Simulation summary

AgScBaS2Se(110) surface in Cmcm, 7.7 Å slab
functional: DFT (r2SCAN)
theoretical bandgap: 2.17 eV

Hf2NbMoC4 in R3m, (11-20) surface, 6.4 Å film
functional: hybrid DFT (HSE06)
theoretical bandgap: 0.00 eV

SrPt2Zn4 in P42/mnm, (100) surface, 11.5 Å film
functional: hybrid DFT (HSE06)
theoretical bandgap: 0.00 eV

TiInNi2O6 in R3
functional: WC
theoretical bandgap: 0.00 eV

Zr5TiC6 in C2/m, (100) surface, 13.8 Å film
functional: HISS
theoretical bandgap: 0.00 eV

BiCuS2 in R-3m
functional: HLE16
theoretical bandgap: 1.73 eV
experiment: BiCuS2 (Pnma): band gap = 1.65 eV

KBiSTe in R3m, (11-20) surface, 6.4 Å film
functional: DFT-PBEsol
theoretical bandgap: 0.94 eV

Pt2Zr2S3Se5 in Pm
functional: rSCAN
theoretical bandgap: 0.32 eV

Li2KSb, (010) surface slab, ~14 Å thick, indexed on the ordered crystal's axes, outermost Li replaced by Na
functional: hybrid DFT (HSE06)
theoretical bandgap: 0.89 eV

V2WSi5Ge in C2
functional: hybrid DFT (HSE06)
theoretical bandgap: 0.00 eV

SnGeSi4N8 in Pm
functional: HSE03
theoretical bandgap: 4.03 eV

V2Fe3Al in P4/mmm
functional: PBEsol+DMFT
theoretical bandgap: 0.00 eV

MnB4, (010) surface slab, ≈11 Å thick, B → C substitution at the outermost B sites
functional: HISS
theoretical bandgap: 0.00 eV

Al2Ag3Cu3Ni2 in Pm
functional: PBEsol+DMFT
theoretical bandgap: 0.00 eV

LaNi2In in P63/mmc, (10-10) surface, 11.5 Å film
functional: GAM
theoretical bandgap: 0.00 eV

Li2BrI in I-42d, (110) surface, 10.7 Å film
functional: hybrid DFT (HSE06)
theoretical bandgap: 5.57 eV